Calculated properties

Cd_Au (next to 4 Ag, 2 Au and 6 Zn) in monoclinic Ag2Au5Zn5 (C2/m, No. 12) (substitution level 1/15) was studied in r2SCAN+SOC (remark: doubtful: it includes the strain energy of another functional's geometry), where its substitution energy equals 0.46 eV.

Ga_Ge in tetragonal spinel Cu2GeO4 (substitution level 1/4) was studied in r²SCAN, where its substitution energy equals 0.61 eV.

Within PET-OMat-S+D3(BJ) (machine-learned potential), Se substituting for S (next to 1 Zn) in Zn2In2S5 (R3m) (1 in 20) is found to have a substitution energy of 0.43 eV.

Within HSE, Cu substituting for Fe in FeIr4 (C2/m) (1 in 6) (remark: doubtful: it includes the strain energy of another functional's geometry) is found to have a substitution energy of 0.98 eV.

Ce substituting for La in La2Rh2In (P4/mbm) (1 in 12) was studied in HSE, where its substitution energy equals -0.37 eV.

Within r2SCAN+rVV10, S_Se (site 2 of 3) in monoclinic PdSe6Ta2 (C2/m, No. 12) (substitution level 1/18) (remark: doubtful: it includes the strain energy of another functional's geometry) is found to have a substitution energy of -0.42 eV.

Within r2SCAN+D3(BJ), Sn_Sb (next to 4 Ga) in tetragonal ordered In0.2Ga0.8As0.4Sb0.6 (I-4m2, No. 119) (substitution level 1/15) is found to have a substitution energy of 0.90 eV.

Within r²SCAN, Ga substituting for Cu in L10 AuCu (P4/mmm) (1 in 16) is found to have a substitution energy of -0.19 eV.

Zr substituting for Ta in TiTaMo2 (P4/mmm) (1 in 8) was studied in r2SCAN+SOC, where its substitution energy equals 0.77 eV.

Within PET-OMat-S (machine-learned potential), Ga_Al (5-fold site) in orthorhombic AgAl2LaPd (Cmme, No. 67) (substitution level 1/12) is found to have a substitution energy of 0.07 eV.

Ag substituting for Ir (site 1 of 2) in CrRuIr6 (P4/mmm) (1 in 24) was studied in MACE-MPA-0 (machine-learned potential), where its substitution energy equals 1.83 eV.

S_Se in rhombohedral AgCu8Se6 (R-3, No. 148) (substitution level 1/12) was studied in r²SCAN (remark: doubtful: the cells may differ in a second way, such as a distortion that only some of them made, so their differences needn't come from the stated change), where its substitution energy equals -0.20 eV.

Within GGA-PBEsol, Ta_Ir in orthorhombic IrMoO5 (Amm2, No. 38) (substitution level 1/4) is found to have a substitution energy of -7.25 eV.

Ru_Ir in tetragonal Ir4Mg3Zr (P4/mmm, No. 123) (substitution level 1/16) was studied in PET-OMat-S (machine-learned potential), where its substitution energy equals 1.03 eV.

W_Cr in tetragonal Al2CrGa (I4/mmm, No. 139) (substitution level 1/8) was studied in MACE-MPA-0 (machine-learned potential), where its substitution energy equals 0.07 eV.

Sn substituting for Ta in TaCo2Al (Fm-3m) (1 in 8) was studied in GGA-PBEsol, where its substitution energy equals 0.96 eV.

Within optB86b-vdW, Ru substituting for In in InTe (Fm-3m) (1 in 16) (remark: doubtful: it includes the strain energy of another functional's geometry) is found to have a substitution energy of 0.80 eV.

Within r2SCAN+SOC, Nb substituting for Sc in YScRhNi (F-43m) (1 in 8) (remark: doubtful: it includes the strain energy of another functional's geometry) is found to have a substitution energy of 1.46 eV.

Ge_P (site 3 of 6) in triclinic Al2In5NP6 (P1, No. 1) (substitution level 1/12) was studied in PET-MAD-S 1.6 (machine-learned potential), where its substitution energy equals 2.09 eV.

Cl_N (site 2 of 3) in tetragonal N4OTi8 (P-4m2, No. 115) (substitution level 1/8) was studied in PET-OMat-S (machine-learned potential), where its substitution energy equals 3.97 eV.

Al substituting for Zn in Ni3ZnC (Pm-3m) (1 in 8) was studied in GGA-PBEsol, where its substitution energy equals -0.89 eV.

Within r²SCAN, As_O in pyrite IrO2 (substitution level 1/16) (remark: doubtful) is found to have a substitution energy of 3.53 eV.

Within HSE, P_O (site 2 of 4) in monoclinic Cu4In3O8Sc (P2/m, No. 10) (substitution level 1/16) (remark: doubtful: it includes the strain energy of another functional's geometry) is found to have a substitution energy of 5.52 eV.

Within SevenNet-0+D3(BJ) (machine-learned potential), As_Se (site 4 of 6) in monoclinic Cd5HgSe6 (Cm, No. 8) (substitution level 1/18) is found to have a substitution energy of 1.44 eV.